DFT results

cubic Ni₃Al intermetallic (Pm3̄m), interstitial O, 1 bar O₂ atmosphere, in the absence of compound formation
functional: RPBE on rescaled r2SCAN geometries
remark: not checked against measurements; run without spin, though r2SCAN would give the crystal moments
log10 of the oxygen solubility (atoms per host atom) at 100 °C: -5.4
log10 of the oxygen solubility (atoms per host atom) at 400 °C: -5.2
log10 of the oxygen solubility (atoms per host atom) at 800 °C: -5.0

hexagonal Zr (P6₃/mmc), O trapped at a vacancy, vacancies in thermal equilibrium, H₂O and H₂ partial pressures of 1 bar each, neglecting compound formation
functional: RPBE on rescaled r2SCAN geometries
remark: not checked against measurements; a site further from the vacancy may bind it more; beyond the dilute limit, so only a formal value
log10 of the oxygen solubility (atoms per host atom) at 100 °C: 10.9
log10 of the oxygen solubility (atoms per host atom) at 400 °C: 5.5
log10 of the oxygen solubility (atoms per host atom) at 800 °C: 3.2

Os (P63/mmc), interstitial O, under 1 bar of O2, if no compound forms
functional: DFT (r2SCAN)
remark: this method missed its lab check on heats of solution
log10 of the oxygen solubility (atoms per host atom) at 100 °C: -39.8
log10 of the oxygen solubility (atoms per host atom) at 400 °C: -24.2
log10 of the oxygen solubility (atoms per host atom) at 800 °C: -17.0

cubic Pt (Fm3̄m), interstitial O, 1 bar O₂ atmosphere, in the absence of compound formation
functional: PBEsol on rescaled r2SCAN geometries
remark: the same calculation in r2SCAN missed its lab check on heats of solution; run without spin, though r2SCAN would give the crystal moments
log10 of the oxygen solubility (atoms per host atom) at 100 °C: -27.3
log10 of the oxygen solubility (atoms per host atom) at 400 °C: -17.2
log10 of the oxygen solubility (atoms per host atom) at 800 °C: -12.4